Simulation summary

Within r2SCAN, akimotoite (MgSiO3) (R-3) (+4.5% shear strain between [11-20] and [0001]) is found to have an energy relative to the unstrained cell of 6.095 meV/atom and a shear stress of 4.950 GPa.
Within HSE06, rhombohedral In2Ga3N4Sb (R3m) is found to have a calculated band gap of 0.00 eV.